Computed values

Within r2SCAN+rVV10, PtLi4O4 (space group I4/m, No. 87) is found to have a V/N of 9.4 Å³/atom.

Neutral antisite molybdenum on the silver sublattice (Mo_Ag) in AlAgRuMo5 (space group Pmm2, No. 25) (32-atom supercell, elemental reference states) was studied in r²SCAN, where its E_form equals -1.19 eV.

MgCdTi2N4 (space group Pc) was studied in HSE, where its V/N equals 13.1 Å³/atom.

Within HSE, Al2TeSe4 (space group I4/m) is found to have a cell parameter a of 7.693 Å, a length of lattice vector c of 6.368 Å, a mass density of 4.384 g/cm^3, an average nearest-neighbor distance of 2.467 Å and an average bond length from Al to its 4 closest atoms of 2.409 Å.